Computed values

According to DFT (PBEsol), Cs1 O3 Rb1 Sn2 (R-3m) (at 3 gigapascals) (remark: without LO-TO splitting) has a top optical phonon of 704 cm-1.

At the r2SCAN+D3(BJ) level, Al1 As3 Ga3 N1 (Pm) ((001) biaxial strain, ε = +1%) shows an energy relative to the unstrained cell of 2.279 meV/atom and a mean in-plane stress, positive in tension of 1.906 GPa.

At the HSE06 hybrid DFT level, Cu3 O4 P1 (P-43m) (remark: doubtful: it includes the strain energy of another functional's geometry) shows an energy of formation of -1.22 eV/atom.

At the HSE06 hybrid DFT level, S3 Te4 Zn7 (Imm2) shows a calculated smallest direct gap of 1.556 eV.

According to r2SCAN meta-GGA, Ba1 O8 Sr1 W2 (I-4m2) has a calculated smallest direct gap of 5.064 eV.

According to PET-MAD-S 1.6 (machine-learned potential), Cd6 Se5 Te1 (P31m) has a shear modulus (Hill average) of 13.90 GPa, a Young's modulus (Hill average) of 37.83 GPa, a highest zone-centre vibration of the computed cell of 184.5 cm⁻¹, an energy of mixing from CdSe and CdTe in the P63mc structure of 5.857 meV/atom, a Poisson's ratio (Hill average) of 0.361 and a longitudinal speed of sound in a polycrystal of 3.395 km/s.

At the r2SCAN meta-GGA level, N3 Ta2 V1 (P-62c) shows a volume of 10.7 Å³/atom.

According to r2SCAN meta-GGA, Al1 As1 Ga1 N1 (P-4m2) has a volume of 16.0 Å³/atom.

According to MACE-MPA-0 (machine-learned potential), Ti3Cu4Ga2 (P-62m) has a bulk modulus of 130 GPa.

At the DFT (PBEsol) level, K1 P1 Sn1 (R3m) (remark: doubtful) shows a static permittivity of 12.1.

According to MACE-MPA-0 (machine-learned potential), P1 Ta1 (I41md) (+1.6% biaxial strain in (001), no Poisson relaxation) has a lowest optical phonon at the zone centre (negative if imaginary) of 89.22 cm⁻¹.

According to DFT (PBEsol), Se1 Zn1 has a calculated band gap of 1.24 eV. In the lab, it shows a band gap of 2.7 eV (p-type).

At the PET-OMat-S (machine-learned potential) level, Nb2 P4 Ta1 W1 (Pmm2) shows a bulk modulus of 198 GPa.

According to optB86b-vdW, Ir1 Ru7 (Fm-3m) (same cell size and shape as IrPt7) has a density of states within about 0.2 eV of the Fermi level of 1.208 states/eV per atom.

According to vdW-DF3-opt2, La1 Mg2 Sr1 (P4/mmm) has a bulk modulus of 27 GPa.

According to MACE-MPA-0 (machine-learned potential), CaLaPd (I4mm) has an elastic constant C44 of 11.86 GPa, a Poisson's ratio (Hill average) of 0.301, a longitudinal speed of sound in a polycrystal of 3.085 km/s, a transverse speed of sound in a polycrystal of 1.646 km/s and an elastic Debye temperature of 176.2 K.

At the optB88-vdW level, N2 Si1 Zn1 (R3m) shows a bulk modulus of 168 GPa.

According to r2SCAN meta-GGA, F6 Pb1 Pt1 (R-3) (same cell size and shape as PdPbF6) has a lowest optical phonon at the zone centre (negative if imaginary) of 80.66 cm⁻¹, a mean electronic relative permittivity of 3.082 and a long-wavelength refractive index (mean over directions) of 1.756.

At the r2SCAN meta-GGA level, W2TiCr3 (Amm2) (remark: without LO-TO splitting) shows a top optical phonon of 340 cm-1.

At the HSE06 hybrid DFT level, Ba3 Bi2 (P-3m1) (remark: without LO-TO splitting) shows a top optical phonon of 94 cm-1.

According to HSE06 hybrid DFT, Ta2NbW3C3 (P3m1) has a density of states within about 0.2 eV of the Fermi level of 0.272 states/eV per atom.

At the HSE06 hybrid DFT level, ordered SiTe1.5S0.5 (C2) (remark: doubtful: it includes the strain energy of another functional's geometry) shows an energy of mixing from SiS2 and SiTe2 in the I-42d structure of 25.89 meV/atom.

At the DFT-LDA level, Mg1 S3 Sr2 (P-3m1) shows a calculated smallest direct gap of 2.966 eV.

At the DFT (PBEsol) level, LaPdZnGa2 (I-4m2) shows a lowest optical phonon at the zone centre (negative if imaginary) of 29.10 cm⁻¹.

According to PET-OMat-S (machine-learned potential), Co1 Rh1 Ta1 (C2/m) ((001) biaxial strain, ε = -1%) has an energy relative to the unstrained cell of 3.735 meV/atom and a mean in-plane stress, positive in tension of -4.257 GPa.

According to DFT (PBEsol), Ag2 Pb1 Te4 Zn1 (I-42m) (at 2 gigapascals) has a lowest optical phonon at the zone centre (negative if imaginary) of 25.41 cm⁻¹.

According to DFT (PBEsol), Bi1 F6 K2 Rb1 (R3) has a static permittivity of 6.3.

According to r2SCAN-L, MgTaPt2 (Pmm2) has an energy of formation of -0.69 eV/atom.

At the BLYP level, Ag2 Hf2 Nb1 O10 P1 (C2) shows a mean electron mass of 0.52 m_e.

At the HSE03 level, Ca1 Ga1 Lu1 Si1 (Amm2) (same cell size and shape as CaLaGaSi) (remark: doubtful) shows a mean Fermi velocity of 3.195 10⁵ m/s.

According to r2SCAN meta-GGA, Ba1 F5 Y1 (P4/mmm) (remark: without LO-TO splitting) has a top optical phonon of 437 cm-1.

According to r2SCAN meta-GGA, Ga2 Sb1 Se1 (P4/mmm) (remark: doubtful) has a lowest optical phonon at the zone centre (negative if imaginary) of -81.86 cm⁻¹.